Simulation summary

We ran r2SCAN on HSE06 geometries on the yttrium–yttrium complex (Y_Hf–Y_Hf) in o-HfO₂ (space group Pca2₁, #29) (charge -1, spin 1/2, about C1 symmetry, nucleus: Hf with 7 O at 2.05 to 2.21 Å, 2.12 Å from the atom with the most spin) (remark: this charge is never the stable one; the electron may be partly the host's own) and found that its Voronoi spin population of the atom is -0.012 electrons.